Computed values

| Compound | Space group | Case | Method | Remark | Highest stable charge [e] | Lowest stable charge [e] |
|---|---|---|---|---|---|---|
| MgZnO2 | Pmc21 | Na-for-Mg substitution, an ordered alloy | r²SCAN with HSE06 band edges | a further charge may be stable; this method missed its lab check | 0.00 | -1 |
| MgZnSe2 | P-4m2 | Mn-for-Zn substitution, an ordered alloy | r²SCAN+rVV10 with HSE06 band edges | this method missed its lab check | 1 | 0.00 |